{"formula": "boron diffusion along the Σ11 (113)[11̄0] symmetric tilt grain boundary in face-centered cubic rhodium", "xc": "PBEsol", "remark": "the same calculation in r2SCAN missed its lab check", "energy barrier for interstitial boron migration parallel to [11̄0] [eV]": 2.15, "energy barrier for interstitial boron migration parallel to [332̄] [eV]": 2.53}
{"formula": "dissociative ionization of gas-phase HfOI by electron impact to give HfI⁺ + O + 2e⁻", "xc": "ωB97M-V//ωB97X-D3(BJ)", "remark": "not checked against measurements; spin-contaminated", "0 K thermochemical limit for the reaction [eV]": 14.31}
{"formula": "clean (0001) surface of cobalt", "case": "Si atom (bonded to 2 N and 2 C) of intact adsorbed SiMe2(NMe2)2, θ = 1.19 nm⁻²", "xc": "r²SCAN+rVV10", "bond distance R(Si–N) [Å]": 1.79, "minimum Si–C bond length [Å]": 1.85, "longest Si–C bond length [Å]": 1.88, "z coordinate relative to the highest non-hydrogen atom of the slab without adsorbate [Å]": 3.3}
{"formula": "gas-phase reaction [Sc(SiMe3)3]2 → 2 Sc(SiMe3)3", "xc": "ωB97M-V//PBE0-D3(BJ)", "remark": "not checked against measurements", "ΔH_diss(298 K) [kJ mol⁻¹]": 347.1, "reaction Gibbs free energy at 298 K and 1 bar [kJ mol⁻¹]": 257, "reaction Gibbs free energy at 500 K and 1 bar [kJ mol⁻¹]": 204, "reaction Gibbs free energy at 700 K and 1 bar [kJ mol⁻¹]": 154}
{"formula": "hydrogenated amorphous SiCN with 39 atomic percent hydrogen (simulated as Si₃₆N₂₂C₂₈H₅₄)", "case": "reaction Si-H + CH3OH → Si-OCH3 + H2 of one molecule with one Si-H bond, one representative site: d(Si–H) = 1.5 Å, attacked Si neighbors 1 H + 1 N + 2 C, leaving H neighbors 1 Si", "xc": "rev-vdW-DF2 on r²SCAN+rVV10 geometries", "remark": "the same calculation in r2SCAN+rVV10 missed its lab check on reaction energies; the glass is a bond-switching model", "final-state energy relative to the free reactant molecule and pristine glass (by-product in the gas phase, negative if exoergic) [eV]": -1.05}
{"formula": "clean (100)-oriented MgO surface", "case": "surface Mg atom (bonded to 5 O, and to Cl of the adsorbate; 0.1 Å above the adsorbate-free surface's top heavy atom; one of 4 alike) beside intact adsorbed SiCl4, θ = 0.71 nm⁻²", "xc": "HSE06 ΔSCF on r²SCAN+rVV10 geometries", "remark": "its lab check passed, but had no case like this; a bond of the surface opens", "Mg 2p3/2 chemical shift referenced to the substrate's own Mg 2p3/2 line [eV]": 0.91}
{"formula": "bare TiN(100) versus amorphous SiO₂ with 4.1 OH per nm²", "case": "initial uptake of tricarbonyl(trimethylenemethane)ruthenium after the inhibitor butanal (100 Pa; a full layer wherever it stays), under 10 Pa of precursor", "xc": "transition-state theory on optB88-vdW//r²SCAN+rVV10 (no better than guessing on published processes)", "remark": "r2SCAN+rVV10 missed its lab check on sticking probabilities; first steps on ideal surfaces, not a film's selectivity; one patch of a glass that a learned potential made; the limits are for a further step that takes 1 s or no time; the reference surface relaxed to a lower form; the slab has a lower form; this approach missed its lab check on selectivity; uptake on TiN(100) is rough", "lower-bound log₁₀ uptake-rate ratio, TiN(100)/SiO₂, at 250 °C": -19.9, "lower-bound log₁₀ uptake-rate ratio, TiN(100)/SiO₂, at 350 °C": -18.5, "upper limit of log10 of the uptake rate on TiN(100) over that on SiO₂ at 250 °C": -17.6, "upper limit of log10 of the uptake rate on TiN(100) over that on SiO₂ at 350 °C": -12.3}
{"formula": "Pt₂CuIn", "sg": "P4/mmm, no. 123", "xc": "PBEsol + Boltzmann transport", "remark": "the same calculation in r2SCAN missed its lab check", "electron mean free path in the a direction at 295 K, as the ρλ product over the electron-phonon resistivity [nm]": 20.9, "electron mean free path in the c direction at 295 K, as the ρλ product over the electron-phonon resistivity [nm]": 21.4, "current-weighted electron MFP along a at 295 K [nm]": 22.1, "λe along c (current-weighted, T = 295 K) [nm]": 22.8}
{"formula": "adsorbed NH₂ on the (0001) surface of ruthenium", "case": "1.02 nm² of surface per periodic cell", "xc": "RPBE//rev-vdW-DF2", "remark": "lies above a mixture of thinner and denser layers in rev-vdW-DF2", "average formation energy per adsorbate with respect to NH₃ and H₂ gases, 5.9 adsorbates/nm² [eV]": -0.07}
{"formula": "AlN(10-10), with one F on each top Al and one H on each top N, after adsorbing 1.1 HF per nm²", "case": "simulation cell with a 0.93 nm² cross-section parallel to the surface", "xc": "r²SCAN+rVV10", "mean QTAIM (Bader) atomic charge of added F bonded to 1 H [e]": -0.76, "mean F-H bond length for added F bonded to 1 H [Å]": 0.940}
{"formula": "amorphous phase of In-Ga-Zn-O with 1:2:1 cation stoichiometry", "case": "O atom (neighbours Ga at 1.84 Å (which has 5 O), Ga at 1.85 Å (4 O), Zn at 2.16 Å (5 O), Zn at 2.44 Å (5 O)), sample 1, generated by quenching, no defect introduced, smeared by 1 eV, energy axis anchored to the peak position measured for ZnO", "xc": "LAK with a full core hole on r²SCAN geometries", "remark": "not checked against measurements; a learned potential made the glass", "σ_peak of the O K-edge absorption (single peak) [Mb]": 1.26}
{"formula": "wurtzite Al₀.₇₅Sc₀.₂₅N carrying Zn on the cation sublattice at 2.08% site occupancy and O on the anion sublattice at 2.08% site occupancy", "case": "stress-free, Al₃₅Sc₁₂ZnN₄₇O SQS supercell, one configuration, monodomain", "xc": "HSE06", "remark": "not checked against measurements", "33 component of the piezoelectric stress tensor e [C/m²]": 2.26, "31 component of the piezoelectric stress tensor e [C/m²]": -0.71, "15 component of the piezoelectric stress tensor e [C/m²]": -0.28, "e31,f piezoelectric coefficient of a substrate-clamped film [C/m²]": -1.90}
{"formula": "the Σ3 (441)/(225)[1-10] asymmetric tilt grain boundary in CsCl-type IrAl", "xc": "RPBE", "remark": "not checked against measurements", "work of separation into two free surfaces [J m-2]": 2.77}
{"formula": "the reaction SiH2SiH2* → 2 SiH2* on Si-terminated tetragonal MoSi2(112)", "xc": "rev-vdW-DF2", "dTS(Si–Si) of the breaking bond [Å]": 2.71, "magnitude of the imaginary frequency at the transition state in the rigid-slab approximation [cm-1]": 63, "net Bader charge of the adsorbate at the transition state [e]": 0.05, "zero-point vibrational energy correction to the forward reaction barrier [eV]": -0.02}
{"formula": "Si–O bond cleavage in Si(OSiH₃)₂F-OSiH₃ (a cluster model of SiO₂) by OH⁻ in aqueous solution", "case": "3 additional explicit water molecules, 1 M etchant, associative mechanism", "xc": "ωB97M-V/SMD//B3LYP-D4", "remark": "this method missed its lab check", "relative Gibbs energy of the pre-reactive complex (25 °C, separated reactants as zero) [kJ mol⁻¹]": 31.2, "ΔG(INT) vs. separated reactants (adduct, 25 °C) [kJ mol⁻¹]": -29.6, "ΔG_TS2 relative to the free reactants (Si-O breaking, T = 25 °C) [kJ mol⁻¹]": 20.7, "ΔG of the product complex vs. separated reactants (25 °C) [kJ mol⁻¹]": -19.6}
{"formula": "Ga–As bond scission in Ga(OH)₂(H₂O)-AsH₂, a molecular model of GaAs, via acidic hydrolysis with H₃O⁺ in water", "case": "1 further explicit water, etchant at 1 mol/L, hydrolysis", "xc": "ωB97M-V/C-PCM//B3LYP-D4", "remark": "this method missed its lab check; the metal has fewer neighbors than in many solids, so may react far more easily than its film; the metal may hold too few waters; with so few waters the separated reactants lie too high, so the etchant seems too reactive; ωB97M-V's barriers on metals are below measured ones", "activation free energy at 25 °C (largest rise from the reactants or any earlier minimum) [kJ mol⁻¹]": 86.7, "log10 of the pseudo-first-order Eyring rate constant per bond in s⁻¹ at 25 °C and 1 mol/L etchant": -2.4}
{"formula": "theta-Al2O3", "sg": "C2/m", "case": "vacancy of O, charge +1, spin 1/2, on the O site with 3 Al at a mean 1.83 Å, about Cs symmetry, nucleus: O with 3 Al at 1.76 to 1.84 Å, 3.42 Å from the atom with the most spin, mean of 2 alike", "xc": "r²SCAN on HSE06 geometries", "remark": "this charge is never the stable one; in a test radical the isotropic part was over 25% off the all-electron value", "isotropic hyperfine interaction with the oxygen-17 nucleus [MHz]": -16.9, "A_dip(¹⁷O) (A∥ = A_iso + 2A_dip) [MHz]": -3.15}
{"formula": "melt-quenched amorphous InGaZnO₄ (quench rate 270 K/ps)", "case": "O atom (bonded to 1 In, 1 Ga and 2 Zn; 3.59 Å from the defect) at an O vacancy (charge 0; the missing O was bonded to 2 In and 1 Ga; nearest metals In at 1.7 Å, In at 2.1 Å, Ga at 2.4 Å, Ga at 3.1 Å and Ga at 3.4 Å)", "xc": "HSE06 on r²SCAN geometries", "remark": "such values missed their lab check; a learned potential made the glass; the structure isn't a minimum in HSE06", "¹⁷O quadrupole coupling C_Q (eQV_zz/h) [MHz]": 4.52}
{"formula": "gas-phase reaction ZnH(NiPr2) → ZnH + NiPr2", "xc": "CCSD(T)//PBE0-D3(BJ)", "remark": "not checked against measurements", "ΔH_diss(298 K) of the bond [kJ mol⁻¹]": 331.4}
{"formula": "rearranged configuration of clean monoclinic HfO₂(001) after HF adsorption at 17.1 molecules/nm²", "case": "reaction HF(g) → HF(surface, split or whole), simulation cell with a 1.05 nm² cross-section parallel to the surface", "xc": "rev-vdW-DF2//r²SCAN+rVV10", "remark": "not checked against measurements; a rebuilt layer, which a real surface needn't reach", "avg. reaction energy, zero to current coverage [eV]": -1.35, "avg. reaction energy, initial coverage 11.4 nm⁻², final coverage as stated [eV]": -0.90}
{"formula": "native oxide of tungsten, modeled as amorphous WO₃ with 4.1 OH per nm²", "case": "reaction MoOCl4 → MoOCl3* + Cl*, cell footprint 1.46 nm²", "xc": "rev-vdW-DF2//r²SCAN+rVV10", "remark": "r2SCAN+rVV10 missed its lab check on barriers; one patch of a glass that a learned potential made", "barrier height measured from the adsorbed state [eV]": 0.60, "apparent barrier (transition state vs. separated reactants) [eV]": -0.19}
{"formula": "S substituting for Si at the Σ9 (221)[1-10] symmetric tilt grain boundary in fluorite CoSi2", "case": "substituting for Si 2.8 Å from the boundary plane, one solute atom per 1.27 nm²", "xc": "r2SCAN", "remark": "not checked against measurements", "energy of the segregated solute minus that of the solute on a substitutional site in bulk CoSi₂ [eV]": -0.27}
{"formula": "the aqueous cleavage of the Si-O bond of Si(OSiH3)(OH)2-OSiH3 (a cluster model of SiO2) by HF with H3PO4", "case": "3 further explicit waters, etchant at 1 mol/L, its parts already together, associative path", "xc": "ωB97M-V/SMD//B3LYP-D4", "remark": "this method missed its lab check", "relative Gibbs energy of the pre-reactive complex (25 °C, separated reactants as zero) [kJ mol⁻¹]": 30.5, "relative Gibbs energy of TS1 (Si-F bond forming and H transfer, 25 °C, separated reactants taken as zero) [kJ mol⁻¹]": 60.5, "ΔG(INT1, adduct) at 25 °C relative to separated reactants [kJ mol⁻¹]": 47.6, "free energy of intermediate 2 (an adduct) with respect to the isolated reactants at 25 °C [kJ mol⁻¹]": 42.3, "ΔG(TS3, Si–O cleavage) vs. separated reactants at 25 °C [kJ mol⁻¹]": 45.2, "ΔG of the product complex vs. separated reactants (25 °C) [kJ mol⁻¹]": 29.5}
{"formula": "GaAs", "sg": "F4̄3m, no. 216", "case": "Si_As substitutional defect at a 30° Shockley partial with Ga core, Burgers vector 1/6⟨112⟩, line along ⟨110⟩, glide plane (111), core structure: glide set, with its core atoms paired along the line, one defect per 16.0 Å of line", "xc": "r2SCAN", "remark": "this method missed its lab check in Si; includes the potential of a charged line, which depends on the cell", "defect–dislocation binding energy for q = -1, positive for attraction [eV]": 0.01}
{"formula": "reaction Ti(N(CH3)2)2Cl2(g) + 7 AlH3(N(CH3)3)(g) → Al3Ti(s) + 2 AlH2(N(CH3)2)(g) + 2 AlH2Cl(g) + 7 N(CH3)3(g) + 13/2 H2(g)", "xc": "CCSD(T) with measured sublimation enthalpies and rev-vdW-DF2's formation energy of the solid", "ΔH_rxn(298 K) [eV]": 3.05}
{"formula": "transfer of one fluorine atom from adsorbed Mo(NH₂)F₃ to the Mo/N-terminated β-Mo₂N(001) surface to leave adsorbed Mo(NH₂)F₂", "xc": "harmonic transition-state theory on r²SCAN+rVV10//rev-vdW-DF2", "remark": "the same calculation in rev-vdW-DF2 missed its lab check on barriers; an earlier saddle may be higher", "lg(k_rev/s⁻¹) at 300 °C, site-normalised, unit coverages": 8.1}
{"formula": "CuAuSn", "sg": "I4/mmm", "case": "r2SCAN structure", "xc": "HSE06", "average Fermi velocity [×10⁵ m/s]": 13.6}
{"formula": "reaction NbF₂Cl(g) + e⁻ → NbFCl⁺(g) + F⁻(g) + e⁻", "xc": "CCSD(T)//ωB97X-D3(BJ)", "remark": "not checked against measurements", "0 K thermochemical limit for the reaction [eV]": 10.69}
{"formula": "the gas-phase ion-pair formation e⁻ + ZnEt(NEt2) → Zn(NEt2)⁻ + C2H5⁺ + e⁻", "xc": "B2GP-PLYP-D3(BJ)//ωB97X-D3(BJ)", "remark": "not checked against measurements", "0 K thermochemical limit for the reaction [eV]": 9.77}
{"formula": "ZrSi", "sg": "Cmcm", "case": "0.2 at.% excess Si", "xc": "PBEsol + transition-state theory with r²SCAN vibrations", "remark": "the same calculation in r2SCAN missed its lab check on diffusion in compounds; a lower path may exist", "Ea(Df.u., ∥ b, 300 °C) for net transport of whole formula units, non-tracer [eV]": 5.61, "log10 of the mass-transport (not tracer) diffusion coefficient of whole formula units in cm²/s at 100 °C along the b axis": -75.5, "log10 of the mass-transport (not tracer) diffusion coefficient of whole formula units in cm²/s at 300 °C along the b axis": -49.1, "log10 of the mass-transport (not tracer) diffusion coefficient of whole formula units in cm²/s at 400 °C along the b axis": -41.7}
{"formula": "*MoO₂Cl₂ → *MoOCl₂ + *O on CH₃*-precovered Mo(110), 3.6 CH₃* nm⁻²", "case": "1.12 nm² of surface per periodic cell", "xc": "optB88-vdW//rev-vdW-DF2", "remark": "the same calculation in rev-vdW-DF2 missed its lab check on clean surfaces' barriers", "apparent activation energy relative to the gas-phase reactant [eV]": -4.58, "ΔETS relative to the clean surface (gas-phase reference for both) [eV]": 0.14}
{"formula": "aqueous cleavage of the Si-O bond of Si(OH)2-O in the ring Si(OH)2O(SiH2O) (a cluster model of strained SiO2) by HF with H3O⁺", "case": "microsolvated by 3 additional H2O, c(preassociated etchant) = 1 mol/L, associative path", "xc": "B3LYP-D4/C-PCM", "remark": "this method missed its lab check", "free-energy increase ΔG at 25 °C between the two states identified by ωB97M-V as setting the barrier [kJ mol⁻¹]": 31.2}